First-principles data

AsGa$_{3}$In$_{4}$P$_{6}$ in R3m, Sb-on-P substitution (site 1 of 6), 1 of 18 replaced / DFT-r2SCAN / length of lattice vector a 4.078 Å / unit-cell parameter c 70.27 Å / mean distance between the dopant and its 4 nearest neighbours 2.678 Å / volume change per atom 1.569 %